formula  space group  system  method  N(E) within ~0.4 eV of EF [states/eV per atom]
In₃Ga₂AlAs₃N₃  P3m1, #156  -  LDA  0.134
NbWSe₄  P-6m2, #187  neutral selenium self-interstitial (Seᵢ), 54-atom cell  r²SCAN  0.262